Simulation summary

formula	space group	theory	longitudinal sound speed [km/s]	S-wave velocity VS [km/s]	Debye temperature [K]	observed
tetragonal Al1 Ge1 Nd1	I41md	revPBE	4.84	2.88	334	-
hexagonal Sc3In	P63/mmc	vdW-DF-cx	5.16	3.00	352	Debye temperature 343 K (from elastic constants, sound velocity)
magnesium aluminate spinel	Fd-3m	rev-vdW-DF2	9.54	5.32	817	longitudinal speed of sound 9.776 km/s (spinel, single crystal, 298 K, Hill average from single-crystal elastic constants, ultrasonic pulse), transverse speed of sound 5.49 km/s (spinel, 298 K, zero-pressure intercept of fit to high-pressure data, sideband fluorescence), Debye temperature 864 K (spinel, single crystal, 298 K, from elastic constants, natural, quenched, cation-disordered)
rocksalt calcium oxide	-	PBE+D3	8.01	4.83	665	longitudinal speed of sound 7.933 km/s (rock salt, 273 K, Hill average of single-crystal constants, ultrasonic pulse), transverse speed of sound 4.93 km/s (rock salt, polycrystal), Debye temperature 654 K (lime, polycrystal, 298 K, from elastic constants, 98% dense)